formula & system & functional & remark & net Co deposition per ALD cycle at 200 °C [atoms/nm²] & net Si deposition per ALD cycle at 200 °C [atoms/nm²] & net Co deposition per ALD cycle at 400 °C [atoms/nm²] & net Si deposition per ALD cycle at 400 °C [atoms/nm²] \\
\hline
thermal ALD of CoSi2 on Co/Si-terminated CoSi2(110) from Co(CO)3(NO), then Si2Cl6, then H2 & doses: 10 Pa for 2 s then 100 Pa for 10 s then 100 Pa for 10 s, with 5 s purges & a mean-field microkinetic model on optB88-vdW//rev-vdW-DF2 (worse than guessing on published processes) & this model missed its lab check; the model has no sink for the precursor's carbon, so any that stays limits growth; saturation is unsure, as dense layers rebuild the surface; no growth of CoSi2, with solid Si3N4 favoured; that may be false, as this functional puts deposition too far uphill; not yet steady & 0.011 & 0.022 & 0.028 & 0.017 \\